Simulation summary

We ran DFT (PBE) on the (10-10) facet of wurtzite InP [#186] (14.5 Å film) and found that its surface energy is 0.52 J m⁻². In experiments on InP (F-43m), the surface energy is 0.86 J/m² (single crystal, (110) face, indentation bend fracture).
We ran DFT-LDA on the (100) facet of Al<sub>5</sub>P<sub>2</sub>As<sub>3</sub> [#119] (7.9 Å film) (remark: doubtful: it includes the strain energy of another functional's geometry) and found that its surface energy is 0.95 J m⁻².
We ran DFT (PBE) on the (100) surface of ZrO2 [Pca21] (8.0 Å film) (remark: doubtful: the cells may differ in a second way, such as a distortion that only some of them made, so their differences needn't come from the stated change) and found that its surface energy is 1.07 J m⁻². When ZrO2 (amorphous) is measured, the mean surface energy is 0.7 J/m² (surface enthalpy, derived from calorimetric data).
When the (110) facet of KNaH<sub>2</sub> [#123] (10.3 Å film) is calculated with optB88-vdW, the surface energy is 0.21 J m⁻².
We ran DFT-LDA on the (110) surface of anatase HfO2 [I41/amd] (7.0 Å film) (remark: doubtful: it includes the strain energy of another functional's geometry) and found that its surface energy is 2.10 J m⁻².
When the (100) facet of LaIrGe<sub>3</sub> [#107] (6.6 Å film) is calculated with DFT (PBEsol), the surface energy is 1.17 J m⁻².
We ran DFT (PBE) on the (010) facet of RuNiSi<sub>2</sub> [#31] (16.4 Å film) and found that its surface energy is 2.66 J m⁻².
We ran SevenNet-0 (machine-learned potential) on the (010) facet of TiGeO<sub>4</sub> [#65] (9.6 Å film) and found that its surface energy is 0.83 J m⁻².
We ran DFT (PBE) on the (100) facet of Sr<sub>2</sub>ZrTiO<sub>6</sub> [#87] (5.6 Å film) (remark: doubtful: it includes the strain energy of another functional's geometry) and found that its surface energy is 0.90 J m⁻².
When the (111) surface of Cs2GeCl6 [Fm-3m] (17.1 Å film) is calculated with PET-MAD-S 1.6 (machine-learned potential), the surface energy is 0.10 J m⁻².
We ran DFT (PBEsol) on the (11-20) surface of In2GaAs2Sb [P3m1] (6.5 Å film) and found that its surface energy is 0.48 J m⁻².
We ran DFT-LDA on the (11-20) facet of GaAlAsSb [#160] (6.3 Å film) and found that its surface energy is 0.77 J m⁻².
We ran DFT (PBEsol) on the (111) facet of L12-ordered Au<sub>3</sub>Cu (6.9 Å film) and found that its surface energy is 1.12 J m⁻².
When the (11-20) surface of WC-type NbN [P-6m2] (8.9 Å film) is calculated with DFT (PBE), the surface energy is 2.86 J m⁻².
We ran DFT (PBE) on the (001) facet of W<sub>2</sub>MoSi<sub>6</sub> [#21] (13.1 Å film) (remark: doubtful: it includes the strain energy of another functional's geometry) and found that its surface energy is 2.04 J m⁻².
When the (10-10) facet of wurtzite AlN (16.2 Å film) is calculated with MEAM (force field), the surface energy is 1.61 J m⁻².